{"compound": "Fe5TaHf4", "space_group": "P4/mmm, #123", "method": "r2SCAN", "magnetic moment [Bohr magnetons per atom]": 0.00}
{"compound": "InRh2La5", "space_group": "I4/mcm, #140", "method": "r2SCAN", "magnetic moment [Bohr magnetons per atom]": 0.16}
{"compound": "RuCdTeO6", "space_group": "P-31c, #163", "method": "r2SCAN", "magnetic moment [Bohr magnetons per atom]": 0.00}
{"compound": "Co12CrV3", "space_group": "P4/mmm, #123", "method": "r2SCAN", "magnetic moment [Bohr magnetons per atom]": 0.40}
{"compound": "Ta4TiSe8", "space_group": "P6_3/mmc, #194", "method": "r2SCAN", "magnetic moment [Bohr magnetons per atom]": 0.06}
{"compound": "IrNiZn2O6", "space_group": "P2_1/c, #14", "method": "r²SCAN+U", "magnetic moment [Bohr magnetons per atom]": 0.00}
{"compound": "UHgBr3", "space_group": "R-3, #148", "method": "r²SCAN+rVV10", "magnetic moment [Bohr magnetons per atom]": 0.60}
{"compound": "ordered K1.5Na0.5PaTe3", "space_group": "C2/m, #12", "method": "r²SCAN+rVV10", "magnetic moment [Bohr magnetons per atom]": 0.00}
{"compound": "Zn13Eu", "space_group": "Fm-3c, #226", "method": "r2SCAN", "magnetic moment [Bohr magnetons per atom]": 0.51}
{"compound": "U4YbN5", "space_group": "R-3m, #166", "method": "r2SCAN", "magnetic moment [Bohr magnetons per atom]": 0.04}
{"compound": "Ra3AlO5", "space_group": "I4/mcm", "method": "r2SCAN", "magnetic moment [Bohr magnetons per atom]": 0.11}
{"compound": "Co2TiScSb2", "space_group": "Pmn2_1, #31", "method": "r2SCAN", "magnetic moment [Bohr magnetons per atom]": 0.08}